Crystal; Symmetry; System; Theory; Remark; Result
Ta; #229; S_i defect; GGA-PBEsol; not checked against measurements; defect formation energy relative to the lowest-energy S site 0.00 eV
substitutional F at the O site in a-InGaZnO with In:Ga:Zn = 4:1:1; -; O site originally coordinated by Ga (1.98 Å) and three In (2.11, 2.23 and 2.43 Å); HSE06 (relaxed in HSE06); "a learned potential made the glass; not checked against measurements; one site in one model; includes a lasting rearrangement of the glass"; trap depth Ec − Et (+1/-1) -0.85 eV
pristine W(110); -; "reaction BuCCH → C6H9* + H* (by C-H scission; BuCCH = 1-hexyne), 10 Pa gas pressure, 1.13 nm² cell"; transition-state theory on rev-vdW-DF2//r²SCAN+rVV10; this method missed its lab check on sticking probabilities; "Arrhenius activation energy referenced to the adsorbed state at 250 °C 1.01 eV; log k (base 10, k in s⁻¹) for the surface reaction from the adsorbed state at 250 °C 3.9; log10 of the backward rate constant (s⁻¹) at 250 °C 3.0; log10 of the reaction probability at 250 °C 0.0"
gas-phase dissociative ionization e⁻ + GaBr3(SMe2) → GaBr2(SMe2) + Br⁺ + 2 e⁻; -; -; ωB97M-V//ωB97X-D3(BJ); not checked against measurements; minimum energy thermochemically required for the reaction at 0 K 15.39 eV
gas-phase dissociative electron attachment e⁻ + Pd(hfac) → Pd⁻ + hfac; -; hfac: hexafluoroacetylacetonato; B2GP-PLYP-D3(BJ)//ωB97X-D3(BJ); not checked against measurements; minimum energy thermochemically required for the reaction at 0 K 2.65 eV
HCOOH* + F* → HCOO* + HF* on Mo(110) predosed to 10.7 F per nm²; -; supercell area of 1.12 nm²; harmonic transition-state theory on rev-vdW-DF2; "this method missed its lab check on clean surfaces' barriers; an adsorbed state may be short-lived; the layer rearranges into a higher form than its reference, and a lower one may exist; the layer has a lower arrangement that the search missed"; log10 of the reverse rate coefficient in s⁻¹ per surface site at 300 °C, for unit coverages of the reacting species 10.1
Rh; #225; Ir_Rh defect; r²SCAN; not checked against measurements; E_sol(Ir) vs. bulk Ir -0.09 eV
gas-phase Si(NH2)2 fragmentation yielding Si(NH2) and NH2; -; -; ωB97M-V//ωB97X-D3(BJ); not checked against measurements; bond dissociation energy at 0 K 4.34 eV
amorphous In-Ga-Zn oxide (In:Ga:Zn = 2:1:2); -; O atom (of those within 4 Å) whose 1s level changes most at an O vacancy (charge +2); HSE06 ΔSCF on r²SCAN geometries; "not checked against measurements; a learned potential made the glass; without the cell's charged background, about 0.2 eV higher per unit of positive charge; some sites include a lasting rearrangement of the glass"; "ΔEB(O 1s) relative to the O average in the defect-free film (mean of 16 sites) 0.28 eV; O 1s core-level shift (CLS) from the mean O 1s BE of the defect-free film, minimum across 16 sites -0.76 eV; O 1s core-level binding energy shift relative to the O average in the defect-free film (maximum over 16 sites) 0.92 eV"
substrate-free HfO2 film 6 cation layers thick, cut parallel to the (001) plane of the monoclinic P21/c crystal; -; no adsorbates; PBEsol on r²SCAN+rVV10 geometries; not checked against measurements; "surface energy per unit area (mean of both faces) 1.7 J m-2; energy measured from that of the bulk P21/c monoclinic structure 466.0 meV per cation; absolute vacuum-level difference between the two surfaces 0.00 eV"
gas-phase dissociative ionization e⁻ + AlEt2 → AlEt⁺ + C2H5 + 2 e⁻; -; -; CCSD(T)//ωB97X-D3(BJ); not checked against measurements; minimum energy thermochemically required for the reaction at 0 K 9.19 eV
electron-induced heterolytic cleavage of gas-phase Ni(O2CH) into the Ni cation and the O2CH anion; -; -; r²SCAN-D4//ωB97X-D3(BJ); not checked against measurements; minimum energy thermochemically required for the reaction at 0 K 8.90 eV
bare Ru(0001); -; "TaCl5 adsorbed on a full inhibitor layer of aniline (bound by aniline → C6H6N* + ½ H2; 1.9 per nm²), less one molecule per cell,, 1.57 nm² cell"; transition-state theory on rev-vdW-DF2//r²SCAN+rVV10; "not checked against measurements; with estimated vibrations"; "Arrhenius activation energy for molecular desorption (400 °C) 3.48 eV; log10 k_des (k_des in s⁻¹) for desorption of the intact molecule at 250 °C -15.6; log10 k_des (k_des in s⁻¹) for desorption of the intact molecule at 400 °C -8.1; log10 k_des (k_des in s⁻¹) for desorption of the intact molecule at 550 °C -3.3"
underdense amorphous InGaZnO4 of density 4.75 g/cm³; -; "Ga atom (bonded to 4 O; 3.52 Å from the defect) at interstitial H (charge -1; as H on metal; nearest metals In at 1.7 Å, Ga at 2.8 Å, Ga at 3.5 Å and Zn at 3.7 Å)"; r²SCAN; "not checked against measurements; a learned potential made the glass; usually not the lowest form at this charge; without the cell's charged background, about 0.2 eV higher per unit of positive charge; with the core hole its sign may differ"; "Ga 1s binding energy shift in the initial-state approximation, relative to the Ga mean in the pristine film 0.46 eV; Ga 1s binding energy shift without final-state effects, relative to the same atom in the absence of the defect -0.08 eV"
CH3CCH(ads) → CH3CC(ads) + H(ads) on Al-terminated RuAl(100); -; -; RPBE//rev-vdW-DF2; the program warned about an electronic state; transition-state energy relative to the adsorbed reactant 1.15 eV
reaction 74/7 Ni2Si(s) + Ni(CO)4(g) → 5/7 Ni31Si12(s) + 2 SiO2(s) + 4 C(s); -; -; optB88-vdW//rev-vdW-DF2; this method missed its lab check, putting depositions too far uphill; "reaction energy (electronic) -10.30 eV; Gibbs free energy of reaction at 200 °C and 1 bar partial pressure of each gas -8.54 eV; Gibbs free energy of reaction at 300 °C and 1 bar partial pressure of each gas -8.20 eV; Gibbs free energy of reaction at 400 °C and 1 bar partial pressure of each gas -7.86 eV"
bare Mo(110) versus amorphous HfO2 with 6.7 OH per nm²; -; "initial uptake of MoCl5 after the inhibitor butanal (100 Pa; a full layer wherever it stays), precursor at 10 Pa"; transition-state theory on rev-vdW-DF2//r²SCAN+rVV10 (no better than guessing on published processes); "this method missed its lab check on sticking probabilities; first steps on ideal surfaces, not a film's selectivity; one patch of a glass that a learned potential made; the limits are for a further step that takes 1 s or no time; this approach missed its lab check on selectivity; uptake on HfO2 is rough; uptake on Mo(110) is rough"; "lower bound on log10 of the ratio of uptake rates, Mo(110) to HfO2, at 400 °C -9.1; lower bound on log10 of the ratio of uptake rates, Mo(110) to HfO2, at 550 °C -10.7; upper limit of log10(R_Mo(110)/R_HfO2) for uptake at 400 °C -5.4; upper limit of log10(R_Mo(110)/R_HfO2) for uptake at 550 °C -5.2"
tetragonal HfO2 in P42/nmc with Al at 12.5% and Ge at 6.25% of the cation sites and O vacancies at 3.12% of the O sites for charge neutrality; -; relaxed lattice parameters and positions (zero stress), one Hf26Al4Ge2O62 SQS, no configurational averaging; r²SCAN+rVV10; the tetragonal cell is distorted, and is tetragonal only on average; "theoretical density 9.466 g/cm^3; ω_eff of the polar phonons 287 cm^-1"
β-N4Si3; -; Pt_i defect, spin-polarized, total moment 1 μB at charge state +1 and 0 μB at charge state 0; HISS; such values missed their lab check; "structural relaxation energy of the q = +1 state from the atomic positions of the q = 0 state 1.13 eV; structural relaxation energy of the q = 0 state from the atomic positions of the q = +1 state 1.44 eV"
polar orthorhombic (Pca21) ZrO2 with uncompensated vacancies on 3.12% of the O sites; -; stress-free, Zr32O62 cell; r²SCAN+rVV10; not checked against measurements; "average clamped static dielectric constant 25.0; ⟨ε∞⟩ 5.51; static k value along the long a-axis at fixed strain 21.8; constant-strain static dielectric constant, b-axis component 26.7; static dielectric constant parallel to the polarization axis c at constant strain 26.5"
H2 on mono-H-terminated Si(100)-(2×1), both dimer atoms carrying one H each; -; undissociated, 0.85 molecules/nm²; ωB97M-V//r²SCAN+rVV10; not checked against measurements; Ead (negative values indicate attraction to the surface) -0.08 eV
CuAu-I ordered As2GaIn; #115; diffusion of interstitial Cl, an ordered alloy, path: the lowest for long-range travel within one plane, charge +1; GGA-PBEsol; not checked against measurements; E_mig 1.08 eV
cleavage of Ti(C2H4)Br3* into TiBr3* and C2H4* on γ-TiAl(110) terminated by Al; -; -; harmonic transition-state theory on rev-vdW-DF2; this method missed its lab check on barriers; "200 °C forward rate constant, log10(k/s⁻¹) 7.5; 300 °C forward rate constant, log10(k/s⁻¹) 8.5; 400 °C forward rate constant, log10(k/s⁻¹) 9.2; log10 of the reverse rate coefficient in s⁻¹ per surface site at 300 °C, for unit coverages of the reacting species 11.8"
pair of neutral Mn and Cu atoms in vacuum; -; most stable electronic state found within the spin-unrestricted approach; scalar-relativistic r²SCAN; spin-contaminated, so the true ground state's may differ; Nα − Nβ at R = 0.5 Å 2